First-principles data

Q: What does BLYP give for LaBi2Pb (space group P4/mmm)?
A: The density of states within about 0.2 eV of the Fermi energy is 0.737 states/eV per atom and the Fermi velocity averaged over the Fermi surface is 5.398 10⁵ m/s.

Task: estimate the GGA-PBE result for hexagonal SnC (space group P6_3/mmc, hexagonal) (remark: doubtful).
Answer: density of states within about 0.2 eV of the Fermi energy 0.074 states/eV per atom

Q: What does GGA-PBE give for CsCl-type RuSi (space group Pm-3m) (+1.2% shear strain between [001] and [110]) (remark: doubtful)?
A: The density of states within about 0.2 eV of the Fermi energy is 0.141 states/eV per atom.

Q: What does DFT-LDA give for NiAs-type NiBi (ε_biax = -0.8% in the (11-20) plane)?
A: The density of states within about 0.2 eV of the Fermi energy is 0.647 states/eV per atom.

Task: estimate the GGA-PBE result for Rh (space group Fm-3m) (at 7.5 GPa).
Answer: density of states within about 0.2 eV of the Fermi energy 1.305 states/eV per atom and Fermi velocity averaged over the Fermi surface 6.080 10⁵ m/s

Q: What does GGA-PBEsol give for rhombohedral HfNb4C5 (space group R-3m, rhombohedral)?
A: The density of states within about 0.2 eV of the Fermi energy is 0.258 states/eV per atom.

Task: estimate the GGA-PBEsol result for Zr4WC5 (space group R-3m) (+2.4% uniaxial strain along [0001]).
Answer: density of states within about 0.2 eV of the Fermi energy 0.231 states/eV per atom, energy relative to the unstrained structure 8.340 meV atom⁻¹ and uniaxial normal stress (compression negative) 9.557 GPa

Q: What does GGA-PBE give for Li4CaCdGe2 (space group R-3m) (+1% biaxial strain in the (0001) plane)?
A: The density of states within about 0.2 eV of the Fermi energy is 0.241 states/eV per atom, the energy relative to the unstrained structure is 0.742 meV atom⁻¹ and the ⟨σ_∥⟩ (tension positive) is 0.729 GPa.

Task: estimate the GGA-PBE result for monoclinic Pt2Ni2GeSi3 (space group Pm, monoclinic) (ε_biax = -0.8% in the (001) plane).
Answer: density of states within about 0.2 eV of the Fermi energy 0.330 states/eV per atom

Q: What does DFT-LDA give for MoGeSi (space group Cmcm) (-2% biaxial strain in the (010) plane)?
A: The density of states within about 0.2 eV of the Fermi energy is 0.171 states/eV per atom.

Q: What does WC give for In2NSb (space group P3m1)?
A: The density of states within about 0.2 eV of the Fermi energy is 0.409 states/eV per atom and the Fermi velocity averaged over the Fermi surface is 4.457 10⁵ m/s.

Q: What does r²SCAN give for Li2Ta2P3Cl3 (space group Amm2)?
A: The density of states within about 0.2 eV of the Fermi energy is 0.341 states/eV per atom.

Task: estimate the r²SCAN result for orthorhombic Ru5Pt3Ag2 (space group Cmmm, orthorhombic).
Answer: density of states within about 0.2 eV of the Fermi energy 1.062 states/eV per atom, degree of spin polarisation around E_F -16.41 % and highest spin magnetic moment among all atomic sites 1.297 μB

Task: estimate the GGA-PBEsol result for monoclinic SrZrAl8 (space group C2/m, monoclinic).
Answer: density of states within about 0.2 eV of the Fermi energy 0.450 states/eV per atom

Q: What does GGA-PBEsol give for orthorhombic HfTi3N4 (space group Cmmm, orthorhombic)?
A: The density of states within about 0.2 eV of the Fermi energy is 0.418 states/eV per atom.

Q: What does vdW-DF-cx give for tetragonal La2CrVO6 (space group P4/mmm, tetragonal)?
A: The density of states within about 0.2 eV of the Fermi energy is 0.363 states/eV per atom, the degree of spin polarisation around E_F is 41.47 % and the highest spin magnetic moment among all atomic sites is 2.482 μB.

Q: What does r²SCAN+rVV10 give for orthorhombic Hg2SSe (space group Amm2, orthorhombic) (in the Pb2SSe lattice) (remark: doubtful)?
A: The density of states within about 0.2 eV of the Fermi energy is 0.147 states/eV per atom.

Q: What does GGA-PBEsol give for cubic Ag2NiSn (space group Fm-3m, cubic)?
A: The density of states within about 0.2 eV of the Fermi energy is 0.501 states/eV per atom and the Fermi velocity averaged over the Fermi surface is 6.489 10⁵ m/s.

Q: What does BLYP give for monoclinic IrCuAl5 (space group Cm, monoclinic)?
A: The density of states within about 0.2 eV of the Fermi energy is 0.316 states/eV per atom.

Q: What does LAK give for monoclinic TaNbCN (space group Pm, monoclinic) (uniaxial strain ε = +3% along [100])?
A: The density of states within about 0.2 eV of the Fermi energy is 0.471 states/eV per atom.

Q: What does optB88-vdW give for hexagonal MoWN2 (space group P-6m2, hexagonal) (ε_biax = +2% in the (0001) plane)?
A: The density of states within about 0.2 eV of the Fermi energy is 0.550 states/eV per atom.

Q: What does GGA-PBEsol give for tetragonal AlCu (space group P4/mmm, tetragonal) (uniaxial [110] strain of -2.25%, laterally clamped)?
A: The density of states within about 0.2 eV of the Fermi energy is 0.324 states/eV per atom, the Fermi velocity averaged over the Fermi surface is 9.161 10⁵ m/s, the energy relative to the unstrained structure is 5.269 meV atom⁻¹ and the uniaxial normal stress (compression negative) is -5.504 GPa.

Task: estimate the optB88-vdW result for trigonal CoZr3Ni2Si3 (space group P3m1, trigonal).
Answer: density of states within about 0.2 eV of the Fermi energy 0.561 states/eV per atom

Task: estimate the r²SCAN result for cubic ReAg (space group Pm-3m, cubic).
Answer: density of states within about 0.2 eV of the Fermi energy 0.905 states/eV per atom and Fermi velocity averaged over the Fermi surface 5.100 10⁵ m/s